Relaxed structures from a DFT study of W on Hf's site near the interface of amorphous HfO2 on amorphous SiO2

They can include metastable forms and reference structures, such as a clean host or a free molecule. Learned potentials proposed many of the starting structures, and made any amorphous part.

A periodic cell (Hf39O150Si35W, charge -4), relaxed in r2SCAN:
225
Lattice="11 0 0 0 11 0 0 0 24.3671" pbc="T T T"
Hf 8.081 7.375 0.147
O 5.396 10.155 0.092
Si 7.966 2.409 0.171
W 3.318 10.664 0.253
O 1.183 3.348 0.522
O 6.97 1.323 0.886
Hf 4.422 7.582 0.898
O 0.982 8.543 0.918
O 9.29 2.83 1.044
O 1.617 0.399 1.157
Hf 10.604 4.612 1.152
O 6.35 7.933 1.243
O 9.068 8.741 1.382
Hf 7.231 10.091 1.44
O 8.717 5.847 1.484
Hf 10.844 10.53 1.477
O 4.02 0.872 1.828
O 3.451 9.196 1.844
O 8.96 0.21 1.9
Hf 2.326 2.142 1.963
O 0.677 5.874 2.242
O 3.449 6.677 2.425
O 4.173 3.397 2.511
Hf 5.638 1.953 2.677
O 0.082 1.286 2.893
O 7.349 3.06 2.931
Hf 1.577 7.746 2.949
O 5.832 10.808 2.913
Hf 9.197 1.903 3.088
O 0.122 9.295 3.093
O 9.811 4.138 3.206
Hf 7.91 5.003 3.224
O 1.455 3.431 3.33
O 7.528 9.168 3.27
Hf 9.32 8.327 3.378
Hf 3.695 10.433 3.421
O 5.99 5.526 3.642
Hf 4.011 5.123 3.672
O 2.531 1.01 3.842
O 8.16 0.614 4.316
Hf 0.432 5.024 4.269
O 8.349 6.705 4.324
O 10.918 7.142 4.295
O 2.708 8.748 4.344
O 5.382 1.716 4.626
O 2.215 5.956 4.568
Hf 6.628 10.111 4.816
Hf 1.122 1.959 4.926
O 10.012 2.307 5.113
O 4.633 10.178 5.163
O 3.841 3.878 5.292
O 9.252 9.133 5.288
O 7.699 4.451 5.436
O 6.116 8.17 5.351
O 4.483 6.266 5.572
O 0.31 0.154 5.706
Hf 6.543 6.253 5.703
O 1.244 3.856 5.773
Hf 9.221 0.313 6.017
O 10.218 5.34 5.97
Hf 9.845 7.333 6.141
Hf 4.038 8.357 6.054
Hf 4.452 2.215 6.32
Hf 9.171 3.63 6.54
O 2.414 1.64 6.587
Hf 2.715 5.144 6.552
O 7.298 10.674 6.626
O 8.078 6.858 7.033
O 8.419 1.854 7.064
O 0.42 8.056 7.13
O 3.04 7.028 7.349
O 2.773 9.685 7.29
Hf 0.849 10.092 7.284
O 4.899 0.608 7.464
O 5.905 2.973 7.572
O 9.765 10.33 7.75
O 5.101 8.666 7.755
O 3.408 3.683 7.936
O 0.033 3.055 8.002
O 1.232 5.489 8.034
O 5.851 5.766 8.019
Hf 6.785 1.059 8.107
O 8.829 4.26 8.445
Hf 1.863 2.193 8.485
O 0.824 0.483 8.727
Hf 1.657 7.408 8.796
Hf 7.775 6.024 8.882
Hf 4.261 10.191 8.929
Hf 5.093 4.054 9.217
Hf 10.832 4.623 9.243
O 9.769 6.475 9.299
Hf 4.937 7.433 9.366
O 6.334 10.622 9.417
O 3.317 1.198 9.526
O 8.482 1.255 9.588
O 3.154 8.461 9.632
O 0.386 8.932 9.573
Hf 9.977 10.811 9.72
O 3.772 5.77 9.913
O 6.979 7.542 9.857
O 5.941 2.241 10.049
O 6.875 4.643 10.171
O 1.399 3.507 10.278
O 1.054 6.256 10.51
Hf 7.946 2.922 10.592
O 8.962 9.272 10.621
O 9.84 3.67 10.91
Hf 10.311 7.722 10.865
Hf 6.794 9.329 10.852
O 3.974 3.621 11.031
O 10.77 0.831 11.201
Hf 4.226 1.636 11.322
O 4.209 10.485 11.253
Hf 2.6 5.078 11.41
O 5.065 8.051 11.555
Hf 0.286 2.562 11.834
O 9.001 6.597 11.985
O 7.214 10.835 12.141
O 2.379 1.749 12.322
Si 4.224 9.22 12.272
O 7.81 2.383 12.449
O 0.302 7.973 12.559
O 5.378 1.57 12.942
O 1.027 4.307 12.946
Si 6.931 1.127 13.025
O 3.455 5.903 13.037
O 2.849 8.796 13.011
O 7.267 8.195 13.057
Si 8.394 7.059 13.374
O 5.163 9.698 13.552
Si 1.843 1.432 13.837
O 0.333 1.963 13.778
Si 0.046 7.604 14.091
O 7.719 5.867 14.248
Si 6.174 8.635 14.2
O 1.863 10.884 14.188
O 9.634 4.13 14.305
Si 0.241 4.532 14.376
Si 4.309 6.032 14.382
O 9.458 7.792 14.373
Si 2.261 9.364 14.408
O 5.366 7.272 14.51
O 7.395 0.863 14.578
O 5.066 4.604 14.627
O 0.414 6.121 14.583
O 2.814 2.194 14.877
O 0.969 8.593 14.97
Si 8.426 4.763 15.193
O 7.04 9.347 15.388
O 3.37 9.286 15.585
O 7.233 3.823 15.815
O 0.719 3.902 15.8
O 3.447 6.263 15.767
Si 7.652 10.832 15.765
Si 5.611 3.92 15.991
O 4.954 2.464 16.304
O 9.214 10.91 16.257
Si 3.398 2.022 16.365
O 9.185 5.429 16.463
O 3.107 0.538 16.904
O 0.303 1.45 16.858
Si 3.374 9.966 17.039
O 6.882 0.283 17.117
Si 0.891 2.969 17.094
O 5.065 4.832 17.244
Si 4.19 6.215 17.21
O 2.495 2.939 17.36
Si 9.999 0.674 17.46
O 5.308 7.358 17.47
O 4.797 9.865 17.709
Si 8.962 5.738 18.023
O 2.38 9.136 18
O 9.138 1.85 18.21
O 7.637 6.581 18.195
Si 6.186 10.382 18.242
O 3.075 6.516 18.349
O 0.155 3.5 18.448
O 10.216 6.553 18.61
Si 6.438 7.516 18.62
O 7.007 9.034 18.607
O 10.363 10.628 18.644
O 8.713 4.363 18.827
Si 9.694 3.116 19.067
Si 2.625 7.927 19.061
O 5.963 0.253 19.562
O 1.241 7.686 19.784
Si 10.714 7.275 19.968
O 5.9 7.065 20.076
O 3.709 8.41 20.163
O 9.87 8.628 20.247
Si 9.9 10.241 20.166
O 8.408 10.78 20.467
O 9.708 2.843 20.671
Si 7.006 0.527 20.756
O 7.227 2.118 20.778
Si 4.746 7.587 21.114
O 10.623 6.25 21.205
O 10.921 10.921 21.208
Si 8.384 2.861 21.627
O 3.925 6.334 21.72
O 7.862 4.349 21.943
O 6.339 0.056 22.127
O 5.487 8.571 22.16
O 5.248 4.274 22.539
O 1.035 1.84 22.63
Si 0.492 0.283 22.694
O 2.613 4.132 22.724
Si 10.755 6.71 22.775
Si 3.906 5.149 22.86
O 1.079 7.651 22.869
O 8.548 2.059 23.032
O 1.765 10.249 22.954
Si 6.722 4.686 23.069
O 9.453 7.545 23.133
Si 6.12 9.767 23.068
O 6.827 6.221 23.448
Si 1.998 2.829 23.518
O 10.772 5.407 23.739
O 7.539 9.336 23.747
O 3.38 8.51 23.784
Si 1.763 8.781 23.851
O 10.47 10.936 23.865
O 3.142 1.939 24.207
O 4.03 5.843 24.296
O 7.05 3.749 24.363

A periodic cell (Hf39O150Si35W, charge -3, net moment 1 μB), relaxed in r2SCAN:
225
Lattice="11 0 0 0 11 0 0 0 24.3671" pbc="T T T"
O 7.061 3.664 0.04
O 4.085 5.769 0.016
Hf 8 7.359 0.149
Si 8.031 2.361 0.187
W 3.279 10.944 0.367
O 1.125 3.362 0.526
O 0.894 8.641 0.522
O 7.091 1.226 0.925
Hf 4.326 7.594 0.902
O 9.335 2.803 1.067
Hf 10.55 4.689 1.114
O 6.27 8.006 1.218
Hf 10.861 10.274 1.191
O 1.49 0.451 1.293
O 8.654 5.809 1.41
O 9.054 8.726 1.361
Hf 7.285 10.096 1.471
O 3.402 9.283 1.817
O 9.204 0.187 1.971
O 3.982 0.956 1.951
Hf 2.304 2.296 2.089
O 0.529 6.046 2.154
O 4.373 3.372 2.501
O 3.42 6.726 2.483
Hf 5.736 1.934 2.754
O 5.813 10.774 2.895
O 7.459 3.004 2.962
O 0.218 9.216 2.96
Hf 9.309 1.937 3.101
O 0.35 1.952 3.086
O 2.027 4.03 3.14
O 9.826 4.182 3.214
Hf 7.9 4.999 3.187
Hf 1.622 7.647 3.187
O 7.575 9.189 3.276
Hf 9.388 8.372 3.416
Hf 3.656 10.476 3.482
Hf 3.904 5.035 3.627
O 5.976 5.495 3.594
O 2.577 1.133 3.961
Hf 0.474 5.079 4.18
O 8.185 0.61 4.307
O 8.353 6.709 4.284
O 10.903 7.157 4.377
O 2.71 8.847 4.45
O 5.449 1.689 4.688
O 2.223 6.122 4.716
Hf 6.634 10.14 4.811
Hf 1.07 1.907 5.079
O 9.951 2.252 5.2
O 4.643 10.207 5.19
O 3.904 3.914 5.343
O 9.267 9.135 5.326
O 7.657 4.441 5.406
O 6.124 8.213 5.351
O 4.507 6.315 5.581
Hf 6.533 6.261 5.576
O 1.298 3.82 5.655
O 0.28 0.122 5.754
O 10.214 5.286 5.986
Hf 9.169 0.327 6.065
Hf 4.075 8.363 6.078
Hf 9.822 7.269 6.163
Hf 4.447 2.217 6.35
Hf 9.101 3.638 6.517
Hf 2.711 5.175 6.542
O 2.438 1.619 6.67
O 7.261 10.68 6.651
O 8.021 6.783 7.014
O 8.368 1.851 7.139
O 0.416 8.016 7.142
Hf 0.788 10.046 7.339
O 2.731 9.679 7.362
O 4.882 0.596 7.524
O 3.136 7.013 7.451
O 5.902 2.939 7.606
O 5.083 8.728 7.804
O 9.732 10.333 7.799
O 0.046 3.049 7.977
O 3.4 3.681 7.968
O 1.234 5.486 8.025
O 5.787 5.758 8.122
Hf 6.762 1.027 8.181
O 8.809 4.249 8.448
Hf 1.856 2.209 8.527
O 0.816 0.476 8.761
Hf 1.659 7.391 8.788
Hf 7.747 6.012 8.886
Hf 4.126 10.234 8.941
Hf 5.076 4.043 9.233
Hf 10.808 4.614 9.214
O 9.747 6.475 9.286
Hf 4.889 7.409 9.336
O 3.312 1.206 9.545
O 6.24 10.527 9.505
O 8.447 1.194 9.647
O 0.384 8.933 9.566
O 3.134 8.457 9.684
O 6.946 7.576 9.815
Hf 10.007 10.823 9.759
O 3.76 5.787 9.947
O 5.939 2.216 10.071
O 6.877 4.629 10.2
O 1.377 3.519 10.289
O 1.036 6.258 10.503
Hf 7.945 2.922 10.601
O 9.001 9.26 10.665
O 9.831 3.678 10.899
Hf 10.361 7.682 10.871
Hf 6.944 9.327 10.917
O 3.964 3.625 11.038
O 10.768 0.853 11.237
O 4.054 10.524 11.28
Hf 4.21 1.645 11.354
Hf 2.581 5.069 11.423
O 5.114 8.178 11.457
Hf 0.271 2.589 11.869
O 9.001 6.609 11.965
O 7.258 10.843 12.165
O 2.365 1.801 12.333
Si 4.212 9.254 12.261
O 7.813 2.401 12.464
O 0.323 7.957 12.57
O 5.387 1.553 12.944
Si 6.944 1.145 13.042
O 1.03 4.327 12.959
O 3.46 5.908 13.015
O 7.271 8.195 13.037
O 2.897 8.728 13.046
Si 8.402 7.055 13.364
O 5.186 9.712 13.519
Si 1.841 1.423 13.842
O 0.331 1.951 13.798
Si 0.053 7.616 14.109
O 1.911 10.861 14.119
O 7.717 5.855 14.21
Si 6.173 8.637 14.188
O 9.644 4.126 14.268
Si 0.242 4.549 14.391
Si 4.308 6.027 14.365
O 9.457 7.799 14.361
Si 2.291 9.349 14.418
O 5.366 7.272 14.472
O 7.393 0.875 14.586
O 5.053 4.592 14.599
O 0.41 6.135 14.608
O 2.808 2.166 14.893
O 0.978 8.609 14.979
Si 8.411 4.731 15.146
O 7.048 9.344 15.366
O 3.39 9.294 15.609
O 3.445 6.261 15.744
O 7.219 3.785 15.75
O 0.723 3.916 15.805
Si 7.654 10.83 15.759
Si 5.602 3.9 15.959
O 9.213 10.928 16.235
O 4.948 2.448 16.296
Si 3.394 2 16.382
O 9.153 5.386 16.424
O 0.305 1.468 16.837
O 3.091 0.52 16.933
O 6.865 0.263 17.099
Si 0.9 2.98 17.097
Si 3.369 9.947 17.08
O 5.081 4.831 17.207
Si 4.186 6.199 17.187
Si 10.004 0.689 17.436
O 2.501 2.938 17.365
O 5.269 7.376 17.45
O 4.775 9.873 17.793
Si 8.915 5.721 17.974
O 2.375 9.084 18.014
O 7.559 6.515 18.138
O 9.154 1.85 18.221
Si 6.202 10.364 18.244
O 3.078 6.459 18.338
O 0.168 3.508 18.453
O 10.144 6.613 18.488
Si 6.414 7.503 18.591
O 7.025 9.006 18.573
O 10.374 10.612 18.584
O 8.724 4.366 18.824
Si 9.708 3.124 19.073
Si 2.598 7.853 19.06
O 6.046 0.245 19.561
O 1.201 7.555 19.73
Si 10.648 7.247 19.883
O 5.884 7.073 20.056
Si 9.965 10.243 20.118
O 3.639 8.328 20.21
O 9.892 8.638 20.216
O 8.504 10.814 20.508
O 9.735 2.859 20.68
Si 7.075 0.527 20.759
O 7.263 2.119 20.798
O 10.395 6.181 21.068
Si 4.739 7.546 21.124
O 0.091 10.9 21.078
Si 8.419 2.86 21.648
O 3.995 6.27 21.768
O 7.874 4.33 22.002
O 6.362 0.041 22.104
O 5.47 8.561 22.156
O 0.937 7.582 22.525
Si 0.598 0.261 22.581
O 1.144 1.81 22.604
O 5.249 4.182 22.605
Si 10.599 6.634 22.631
O 2.615 4.143 22.767
Si 3.942 5.11 22.929
O 1.865 10.198 22.927
O 8.598 2.038 23.043
Si 6.717 4.616 23.125
O 9.348 7.497 23.099
Si 6.088 9.772 23.052
O 6.779 6.158 23.496
Si 1.706 8.604 23.506
Si 1.971 2.865 23.555
O 10.732 5.374 23.63
O 3.233 8.21 23.708
O 10.494 10.923 23.674
O 7.482 9.377 23.795
O 3.122 2.017 24.307
O 5.207 10.198 24.332

A periodic cell (Hf39O150Si35W, charge +3, net moment 1 μB), relaxed in r2SCAN:
225
Lattice="11 0 0 0 11 0 0 0 24.3671" pbc="T T T"
O 6.944 3.683 0.132
Hf 7.964 7.422 0.112
Si 7.919 2.372 0.186
O 0.558 8.809 0.435
O 1.463 3.103 0.478
O 6.942 1.237 0.931
Hf 4.183 7.616 0.931
O 1.725 0.183 1.011
O 9.249 2.825 1.065
Hf 10.42 4.715 1.136
O 6.058 8.139 1.246
O 8.906 8.734 1.429
Hf 10.726 10.436 1.363
O 3.885 0.95 1.466
O 8.702 5.836 1.455
Hf 7.186 10.097 1.538
O 8.931 0.154 1.992
O 3.115 9 2.09
Hf 2.092 2.094 2.153
O 0.611 5.791 2.314
O 3.39 6.539 2.453
O 0.147 1.286 2.62
O 4.071 3.266 2.583
Hf 5.614 1.931 2.7
O 0.179 9.108 2.939
O 5.598 10.776 2.854
O 7.326 2.962 2.966
Hf 9.222 1.887 3.103
O 9.763 4.096 3.226
Hf 7.842 4.948 3.234
Hf 1.651 7.611 3.231
Hf 9.291 8.313 3.445
O 7.492 9.245 3.379
Hf 3.591 10.274 3.549
O 1.442 3.339 3.557
O 5.941 5.476 3.6
Hf 3.998 5.042 3.711
O 2.499 0.895 3.848
Hf 0.333 4.969 4.336
O 8.281 6.688 4.264
O 8.154 0.63 4.371
O 10.888 7.087 4.393
O 2.167 5.887 4.626
O 2.675 8.677 4.609
O 5.438 1.623 4.661
Hf 6.563 10.221 4.887
Hf 1.181 1.869 5.144
O 10.079 2.273 5.104
O 3.825 3.816 5.333
O 9.331 9.085 5.332
O 4.567 10.186 5.253
O 7.647 4.436 5.385
O 6.11 8.222 5.448
O 4.488 6.257 5.579
O 0.332 0.091 5.738
Hf 6.569 6.279 5.708
O 1.262 3.821 5.943
O 10.177 5.279 6.002
Hf 9.226 0.254 6.072
Hf 9.903 7.307 6.248
Hf 4.128 8.364 6.213
Hf 4.536 2.195 6.378
Hf 9.07 3.58 6.536
O 2.505 1.6 6.645
Hf 2.83 5.172 6.636
O 7.299 10.638 6.69
O 8.086 6.82 7.029
O 8.453 1.786 7.136
O 0.537 8.013 7.132
O 2.79 9.707 7.436
Hf 0.836 10.049 7.369
O 3.242 6.997 7.522
O 4.932 0.566 7.561
O 6.005 2.896 7.587
O 0.099 3.131 7.722
O 9.79 10.289 7.793
O 3.493 3.675 7.943
O 5.126 8.753 7.929
O 1.303 5.516 7.997
O 5.889 5.782 8.035
Hf 6.818 0.984 8.264
O 8.87 4.257 8.417
Hf 1.929 2.24 8.573
O 0.821 0.572 8.714
Hf 1.731 7.415 8.839
Hf 7.83 6.059 8.93
Hf 4.105 10.318 9.004
Hf 10.85 4.677 9.188
O 9.849 6.521 9.185
Hf 5.159 4.016 9.266
Hf 4.949 7.35 9.365
O 3.367 1.256 9.508
O 0.484 8.971 9.539
O 8.473 1.177 9.646
O 6.166 10.457 9.597
O 3.235 8.469 9.708
O 6.991 7.609 9.794
Hf 10.067 10.852 9.779
O 3.849 5.763 9.928
O 5.998 2.218 10.05
O 1.374 3.501 10.19
O 6.923 4.655 10.171
O 1.086 6.238 10.47
Hf 7.994 2.941 10.613
O 9.098 9.278 10.663
O 9.873 3.723 10.823
Hf 10.432 7.692 10.884
O 4.001 3.625 11.002
Hf 7.092 9.35 11.04
O 10.826 0.899 11.204
O 3.948 10.58 11.249
O 5.169 8.322 11.28
Hf 4.209 1.664 11.44
Hf 2.622 5.06 11.486
O 8.992 6.646 11.839
Hf 0.273 2.634 11.91
O 7.395 10.938 12.123
Si 4.219 9.293 12.201
O 2.368 1.909 12.321
O 7.884 2.48 12.465
O 0.395 7.891 12.541
O 5.468 1.58 12.911
O 1.071 4.367 12.946
O 3.52 5.93 12.979
O 7.302 8.216 12.97
O 2.953 8.701 12.994
Si 7.039 1.207 13.052
Si 8.423 7.037 13.289
O 5.274 9.746 13.377
Si 1.858 1.454 13.845
O 0.333 1.952 13.781
O 2 10.882 13.952
O 7.718 5.839 14.097
Si 0.097 7.619 14.105
O 9.684 4.196 14.226
Si 6.204 8.673 14.153
O 9.489 7.769 14.265
Si 2.324 9.375 14.349
Si 0.279 4.589 14.424
Si 4.348 6.056 14.367
O 5.391 7.318 14.395
O 7.485 0.917 14.563
O 5.077 4.621 14.581
O 0.504 6.166 14.633
O 2.811 2.21 14.878
O 0.98 8.692 14.907
Si 8.418 4.766 15.107
O 7.082 9.384 15.301
O 3.42 9.336 15.528
O 7.238 3.815 15.715
O 3.481 6.319 15.724
Si 7.679 10.863 15.748
O 0.711 3.909 15.818
Si 5.62 3.927 15.955
O 4.953 2.479 16.268
O 9.215 10.919 16.265
Si 3.4 2.041 16.379
O 9.125 5.492 16.365
O 3.085 0.548 16.875
O 0.304 1.47 16.859
O 6.799 0.328 17.01
Si 3.344 9.976 17.01
Si 0.895 2.982 17.13
O 5.087 4.857 17.194
Si 4.21 6.236 17.182
O 2.5 2.959 17.371
O 5.326 7.384 17.425
Si 10.012 0.683 17.458
O 4.741 9.847 17.727
Si 8.931 5.748 17.941
O 2.317 9.12 17.916
O 7.647 6.625 18.208
Si 6.139 10.43 18.154
O 9.144 1.817 18.265
O 3.089 6.532 18.319
O 0.145 3.5 18.482
O 10.215 6.54 18.501
O 7.024 9.118 18.508
Si 6.461 7.599 18.554
O 10.373 10.584 18.6
O 8.682 4.363 18.727
Si 2.559 7.928 18.991
Si 9.662 3.139 19.059
O 5.915 0.35 19.445
O 1.188 7.663 19.748
Si 10.654 7.253 19.867
O 5.928 7.241 20.054
O 3.606 8.444 20.144
Si 9.808 10.2 20.063
O 9.8 8.595 20.222
O 8.347 10.803 20.378
Si 6.96 0.577 20.624
O 9.602 2.941 20.692
O 7.129 2.159 20.806
Si 4.68 7.601 21.002
O 10.479 6.206 21.111
O 10.772 10.893 21.183
O 3.927 6.275 21.548
Si 8.282 2.916 21.633
O 6.276 10.986 21.965
O 7.727 4.374 22.076
O 5.26 8.503 22.268
O 0.827 1.973 22.492
Si 0.276 0.435 22.583
O 2.552 4.14 22.631
O 1.044 7.579 22.613
Si 10.679 6.615 22.657
O 5.104 4.271 22.762
Si 3.794 5.226 22.769
Si 6.015 9.765 22.926
O 1.642 10.422 22.887
O 8.456 2.077 23.043
Si 6.603 4.648 23.218
O 9.393 7.426 23.19
Si 1.939 2.82 23.295
O 3.146 1.574 23.384
Si 1.468 8.823 23.516
O 10.831 5.367 23.704
O 6.663 6.173 23.689
O 7.318 9.389 23.819
O 10.388 0.178 23.88
O 3.06 8.95 23.964
O 3.693 6.109 24.119
O 5.012 10.444 24.099
W 3.239 0.018 24.32

A periodic cell (Hf39O150Si35W, charge +3, net moment 1 μB), relaxed in r2SCAN:
225
Lattice="11 0 0 0 11 0 0 0 24.3671" pbc="T T T"
W 3.42 0.034 0.188
Si 7.972 2.302 0.249
O 6.875 3.515 0.205
Hf 7.813 7.258 0.278
O 1.284 3.219 0.49
Hf 4.44 6.995 0.582
O 7.04 1.143 0.975
O 1.138 8.588 1.023
O 1.741 0.467 1.143
O 9.28 2.754 1.149
Hf 10.471 4.589 1.12
O 6.106 8.057 1.202
O 8.862 8.574 1.436
O 3.586 9.672 1.431
O 4.094 1.171 1.515
O 8.629 5.721 1.482
Hf 7.276 10.063 1.521
Hf 10.944 10.53 1.564
O 9.065 0.079 2.033
Hf 2.261 2.281 2.127
O 0.622 5.766 2.249
O 3.432 6.659 2.296
O 4.107 3.395 2.608
Hf 5.667 1.993 2.751
O 0.184 1.301 2.868
O 5.704 10.836 2.865
O 7.379 2.982 3.012
Hf 1.476 7.608 2.959
O 0.076 9.206 3.088
Hf 9.236 1.864 3.163
O 9.798 4.096 3.255
Hf 7.877 4.95 3.304
O 7.448 9.212 3.384
Hf 3.676 10.371 3.405
O 1.47 3.409 3.533
Hf 9.234 8.336 3.467
O 5.971 5.524 3.609
Hf 3.998 5.184 3.7
O 2.609 0.998 3.798
O 2.759 8.721 4.091
Hf 0.353 4.997 4.329
O 8.302 6.7 4.345
O 10.87 7.084 4.305
O 8.145 0.608 4.376
O 2.176 5.934 4.579
O 5.444 1.66 4.68
Hf 6.554 10.222 4.886
Hf 1.153 1.836 5.045
O 10.052 2.264 5.149
O 4.539 10.194 5.173
O 3.863 3.882 5.309
O 7.649 4.45 5.449
O 9.286 9.097 5.364
O 4.478 6.315 5.545
O 6.113 8.24 5.471
O 0.319 0.08 5.725
Hf 6.565 6.288 5.757
O 1.262 3.809 5.896
O 10.197 5.29 5.998
Hf 9.208 0.259 6.093
Hf 9.882 7.307 6.216
Hf 4.121 8.397 6.16
Hf 4.496 2.227 6.367
O 2.476 1.611 6.596
Hf 9.097 3.584 6.568
Hf 2.822 5.181 6.603
O 7.28 10.652 6.698
O 8.425 1.803 7.146
O 8.101 6.842 7.058
O 0.528 8.012 7.09
O 2.78 9.71 7.349
Hf 0.818 10.05 7.363
O 4.907 0.57 7.532
O 3.207 7.017 7.458
O 5.976 2.897 7.593
O 0.096 3.146 7.741
O 9.778 10.294 7.798
O 3.481 3.676 7.917
O 5.104 8.74 7.869
O 1.306 5.501 7.99
O 5.901 5.793 7.999
Hf 6.789 0.997 8.257
Hf 1.917 2.236 8.538
O 8.875 4.252 8.453
O 0.816 0.568 8.706
Hf 1.719 7.402 8.797
Hf 7.85 6.065 8.942
Hf 4.084 10.325 8.973
Hf 10.862 4.667 9.215
O 9.864 6.515 9.2
Hf 5.159 4.011 9.256
Hf 4.941 7.356 9.341
O 3.355 1.244 9.505
O 0.491 8.965 9.504
O 8.467 1.175 9.641
O 6.121 10.443 9.579
O 3.227 8.475 9.653
O 6.976 7.608 9.783
Hf 10.047 10.85 9.781
O 3.859 5.756 9.891
O 6.001 2.212 10.047
O 1.396 3.484 10.19
O 6.917 4.656 10.162
O 1.106 6.237 10.463
Hf 8.009 2.946 10.604
O 9.095 9.25 10.64
O 9.902 3.681 10.835
Hf 10.476 7.705 10.888
O 4.011 3.611 10.992
Hf 7.081 9.339 11.024
O 10.849 0.858 11.209
O 5.146 8.309 11.273
O 3.939 10.564 11.277
Hf 4.236 1.644 11.439
Hf 2.628 5.042 11.462
O 9.096 6.59 11.848
Hf 0.31 2.587 11.922
O 7.442 10.94 12.063
Si 4.25 9.292 12.238
O 2.411 1.883 12.357
O 7.896 2.478 12.455
O 0.463 7.976 12.527
O 5.506 1.537 12.909
O 1.09 4.34 12.934
O 3.531 5.93 12.939
O 7.347 8.147 12.89
Si 7.085 1.179 13.032
O 3.056 8.704 13.14
Si 8.502 7.019 13.275
O 5.383 9.725 13.355
O 0.369 1.902 13.79
Si 1.907 1.446 13.89
O 7.771 5.857 14.112
Si 0.168 7.66 14.086
Si 6.286 8.607 14.104
O 2.114 10.885 14.07
O 9.7 4.184 14.212
O 9.553 7.8 14.231
Si 4.35 6.054 14.331
Si 0.291 4.599 14.401
O 5.427 7.287 14.36
O 7.604 0.836 14.512
Si 2.433 9.383 14.5
O 5.053 4.61 14.567
O 0.531 6.178 14.566
O 2.816 2.25 14.929
O 1.059 8.677 14.957
Si 8.437 4.749 15.105
O 7.246 9.257 15.213
O 7.225 3.821 15.696
O 3.467 6.36 15.67
O 3.49 9.358 15.728
Si 7.666 10.776 15.712
O 0.716 3.946 15.809
Si 5.61 3.965 15.96
Si 3.369 2.08 16.446
O 4.918 2.55 16.36
O 9.159 5.43 16.377
O 9.093 10.903 16.476
O 6.486 0.117 16.737
O 3.053 0.582 16.939
O 0.206 1.538 16.863
Si 0.835 3.035 17.14
Si 4.181 6.311 17.137
O 5.123 4.976 17.157
Si 3.344 10.029 17.212
O 2.434 2.986 17.419
O 5.227 7.531 17.406
Si 9.982 0.725 17.564
Si 8.873 5.759 17.927
O 7.586 6.678 18.032
O 2.297 9.121 18.055
O 4.609 10.046 18.186
Si 6.138 10.473 18.158
O 3.052 6.521 18.283
O 9.104 1.846 18.373
O 0.065 3.58 18.474
O 10.149 6.526 18.531
Si 6.404 7.605 18.523
O 6.96 9.131 18.57
O 10.524 10.693 18.701
O 8.581 4.403 18.759
Si 9.603 3.21 19.105
Si 2.539 7.868 19.063
O 6.457 0.621 19.211
O 1.17 7.556 19.807
Si 10.615 7.228 19.891
O 5.88 7.071 19.976
O 9.791 8.601 20.161
Si 10.038 10.193 20.162
O 3.582 8.253 20.267
Si 7.208 0.567 20.607
O 8.706 10.983 20.607
O 9.584 3.054 20.745
Si 4.695 7.377 21.035
O 7.154 2.098 21.095
O 10.398 6.229 21.16
O 0.167 10.531 21.298
O 6.351 10.59 21.562
O 3.971 6.055 21.651
Si 8.338 2.944 21.771
O 7.741 4.384 22.276
O 5.406 8.21 22.284
O 2.427 3.889 22.445
O 5.138 3.952 22.596
O 0.799 1.65 22.703
Si 3.761 4.822 22.692
Si 10.39 6.648 22.713
Si 0.493 0.047 22.768
Si 6.042 9.619 22.76
O 0.604 7.74 22.923
O 8.975 7.3 23.099
O 8.636 2.092 23.153
Si 6.484 4.48 23.31
O 1.921 10.128 23.297
Si 1.846 2.694 23.36
O 3.106 1.659 23.639
O 4.822 10.441 23.576
O 10.62 5.384 23.732
O 3.155 7.939 23.816
Si 1.663 8.487 23.847
O 7.224 9.453 23.849
O 6.291 5.97 23.972
O 10.517 10.647 23.965
O 3.688 5.308 24.227
